First-principles data

optPBE-vdW run on MoRuGe (P-6m2, hexagonal) finished: density of states within about 0.2 eV of the Fermi energy = 0.395 states/eV per atom, ⟨vF⟩ = 5.058 10⁵ m/s
r²SCAN run on ordered BaMg0.5Zn1.5Si2 (P-4m2, tetragonal) finished: unit-cell parameter a = 4.452 Å, c-axis lattice parameter = 10.78 Å